{"formula": "ferroelectric orthorhombic HfO2", "case": "tungsten on the hafnium site, charge -1, spin 3/2, about C1 symmetry, nucleus: O with 2 Hf at 2.09 to 2.11 Å and 1 W at 2.13 Å, 2.13 Å from the atom with the most spin", "xc": "PBEsol on HSE06 geometries", "remark": "the electron may be partly the host's own", "Fermi contact hyperfine coupling a_iso of ¹⁷O [MHz]": 1.82, "¹⁷O dipolar hyperfine coupling T (A∥ = a_iso + 2T) [MHz]": 1.52, "eQV_zz/h at the ¹⁷O nucleus [MHz]": 1.97, "Voronoi atomic spin population ρ [electrons]": 0.098}
{"formula": "alpha-Al2O3", "sg": "R-3c", "case": "carbon on the aluminum site complexed with zirconium on the aluminum site, charge +1, spin 1/2, about C3 symmetry, nucleus: O with 4 Al at 1.84 to 2.00 Å, 3.86 Å from the atom with the most spin, mean of 3 alike", "xc": "PBEsol on HSE06 geometries", "remark": "this charge is never the stable one", "Fermi contact hyperfine coupling a_iso of ¹⁷O [MHz]": -7.77, "¹⁷O dipolar hyperfine coupling T (A∥ = a_iso + 2T) [MHz]": -0.88, "eQV_zz/h at the ¹⁷O nucleus [MHz]": 2.49, "Voronoi atomic spin population ρ [electrons]": 0.006}
{"formula": "monoclinic ZrO2", "sg": "P2_1/c", "case": "sulfur on the oxygen site, charge +3, spin 1/2, on the O site with 3 Zr at a mean 2.09 Å, about C1 symmetry, nucleus: O with 4 Zr at 2.07 to 2.30 Å, 2.61 Å from the atom with the most spin", "xc": "DD-PBE0 on HSE06 geometries", "remark": "this charge is never the stable one", "Fermi contact hyperfine coupling a_iso of ¹⁷O [MHz]": -4.75, "¹⁷O dipolar hyperfine coupling T (A∥ = a_iso + 2T) [MHz]": -2.65, "eQV_zz/h at the ¹⁷O nucleus [MHz]": -1.31, "Voronoi atomic spin population ρ [electrons]": 0.016}